Computed values

We ran r²SCAN+rVV10 on Sb8TeSe2 (space group C2/m) and found that its mixing energy relative to Sb8Te3 and Sb8Se3 in the R-3m structure is 8.047 meV/atom.